Simulation summary

formula	space group	case	method	remark	result
2H delafossite silver aluminium oxide	-	Pt at the Ag position, 1 in 8	SCAN+rVV10	doubtful	net spin magnetization integrated over the cell 0.254 μB; largest atomic spin magnetic moment 0.098 μB
CdSn2Te3	I4/mmm	(100) surface, 8.8 Å film	OFR2	-	E_vac − E_CBM 4.20 eV
Nb2CoIrPb2	P-4m2, no. 115	-	LDA	-	elastic-constant Debye temperature T_D 278.8 K
MnRhTe	F-43m, no. 216	(110) surface plane, 10.7 Å film	HSE06	-	workfunction 4.52 eV
C14 Laves phase KAg2	-	Rb at the K position, 1 in 12	r2SCAN	-	average DOS within approximately ±0.4 eV of the Fermi level 0.290 states/eV per atom
Mo3S2Se4	-	neutral vacancy on the S sublattice (site 1 of 2) in a sheet, 27-atom cell	HSE06	doubtful	E_vac − E_CBM 4.09 eV
IrInO4	P2/c, no. 13	neutral vacancy on the Ir sublattice, 24-atom cell	r2SCAN	-	average displacement of first-nearest-neighbor atoms away from the defect site 0.208 Å; largest atomic shift in the host crystal 0.319 Å
Ca2Ag3Ga4Al	P-4m2, no. 115	neutral vacancy on the Ag sublattice (8-fold site), 30-atom cell	r2SCAN+rVV10	-	average DOS within approximately ±0.4 eV of the Fermi level 0.426 states/eV per atom
Mn2Ga2Se5	-	Si substituting for Ga in a sheet, 12.5% Si	r2SCAN	not the ground state	thickness between the outermost atoms 12.72 Å; ⟨d⟩ from the doped site to its 4 NNs 2.356 Å; relative variation of the area per atom 0.979 %
Y4SiPTe2	P2/m, no. 10	-	HSE06	-	ΔH_f -1.57 eV/atom
AgCu2	I4/mmm, no. 139	neutral vacancy on the Cu sublattice, 27-atom cell	WC	-	average DOS within approximately ±0.4 eV of the Fermi level 0.281 states/eV per atom
La10N2O4Se7S	Cm, no. 8	-	HSE06	-	theoretical band gap 2.28 eV
zeta′-Au5Sn	-	Mn at the Au position (next to 9 Au and 3 Sn), 1 in 20	r2SCAN	doubtful: the k-mesh, or the interpolation on it, may be too coarse	a-axis length 5.131 Å; lattice parameter c 14.47 Å
Ti2FeCoSb2	I-42d, no. 122	-	PBEsol	-	net magnetization 0.15 Bohr magnetons per atom
PbSnSe2	P4/nmm, no. 129	(100) surface plane, 8.7 Å film	r2SCAN	doubtful: this method may have relaxed the cell to another structure than the given one	surface formation energy 0.20 J/m^2
Co4Ga3Ge	P4/mmm, no. 123	Ir at the Co position (8-fold site), 1 in 16	PBEsol	-	ΔE_sub -0.03 eV